[rVV10] Hf2TiSeS5 (Cm): largest normal-mode wavenumber at the simulation cell's Brillouin-zone center = 327.4 cm^-1
[PBEsol] MgScHf (I4mm, No. 107): computed E_gap = 0.0 eV
[HSE06] MgTaIrZn (F-43m, No. 216): CBM effective mass = 0.47 m_0
[PBEsol] Sc5AgS8 (F-43m, No. 216) (remark: doubtful): static dielectric constant ε0 = 15